Calculated properties

crystal & system & functional & mean length of the stretching bonds [Å] \\
\hline
OH-terminated α-cristobalite SiO$_2$(101) with 4.9 single Si-OH groups per nm² & band of the symmetric C-H stretch of CH3 bonded to C (mixed with the antisymmetric C-H stretch of CH3 bonded to N; one mode per cell) at the reacting site before the step O-Hf(NEtMe)(OH)2* + H2O → O-Hf(OH)3* + HNEtMe (earlier: Hf(NEtMe)4 binds at O-H and loses NEtMe as HNEtMe, then H2O replaces the grafted group's NEtMe with OH, releasing HNEtMe (twice)), 1.6 nm² supercell & DFT (PBEsol) & 1.103 \\